Task: estimate the r2SCAN+rVV10 result for ThCe₃Rb₃Se₈ (space group R-3m, no. 166).
Answer: enthalpy of formation -2.00 eV per atom

Task: estimate the r2SCAN result for TiZn3 (space group Pmmn).
Answer: enthalpy of formation -0.16 eV per atom

Task: estimate the r2SCAN result for BaRh2Si2 (space group Fddd).
Answer: enthalpy of formation -0.90 eV per atom

Q: What does r2SCAN give for VCuAl2 (space group P4/mmm)?
A: The enthalpy of formation is -0.31 eV per atom.

Task: estimate the r2SCAN result for Na14Mg2O9 (space group P-3).
Answer: enthalpy of formation -1.61 eV per atom

Q: What does r2SCAN give for ZnGe₁₃Si₁₇P (space group P1, no. 1)?
A: The enthalpy of formation is 0.03 eV per atom.

Q: What does r2SCAN+rVV10 give for AgHF₅ (space group P-1, no. 2)?
A: The enthalpy of formation is -1.12 eV per atom.

Q: What does r2SCAN+U give for Mo₂SrBaO₆ (space group I4/mmm, no. 139)?
A: The enthalpy of formation is -2.61 eV per atom.

Task: estimate the r2SCAN result for MnTh2N4 (space group I4/mmm).
Answer: enthalpy of formation -1.50 eV per atom

Q: What does r2SCAN give for Ru₅W (space group Amm2, no. 38)?
A: The enthalpy of formation is 0.00 eV per atom.

Task: estimate the r2SCAN result for Pt₂RhSc₅ (space group Pbam, no. 55).
Answer: enthalpy of formation -0.98 eV per atom

Task: estimate the r2SCAN result for Be₂As₂O₇ (space group C2/c, no. 15).
Answer: enthalpy of formation -1.86 eV per atom

Task: estimate the r2SCAN result for CaZn(SO4)2 (space group P-3).
Answer: enthalpy of formation -1.93 eV per atom

Task: estimate the r2SCAN result for Cd7P10 (space group Fdd2).
Answer: enthalpy of formation -0.17 eV per atom

Task: estimate the r2SCAN result for AlGaIr₄Fe₂ (space group P4/mmm, no. 123).
Answer: enthalpy of formation -0.48 eV per atom

Q: What does r2SCAN+U+rVV10 give for WKRb₂Cl₈ (space group P-1, no. 2)?
A: The enthalpy of formation is -1.57 eV per atom.